Within r2SCAN+U, K3UCl6 (P21/c) is found to have a U–Cl nearest-neighbor distance of 2.76 Å and a K–Cl nearest-neighbor distance of 3.04 Å. InCuTiMg (P4mm) was studied in DFT (r2SCAN), where its Ti–Cu nearest-neighbor distance equals 2.64 Å, its Mg–Cu nearest-neighbor distance equals 2.70 Å and its Ti–In nearest-neighbor distance equals 3.03 Å. Within DFT (r2SCAN), NaErSe2 (R-3m) is found to have an Er–Se nearest-neighbor distance of 2.84 Å and a Na–Se nearest-neighbor distance of 3.01 Å. Within DFT (r2SCAN), GaZnPr (P63/mmc) is found to have a Zn–Ga nearest-neighbor distance of 2.57 Å and a Pr–Zn nearest-neighbor distance of 3.23 Å.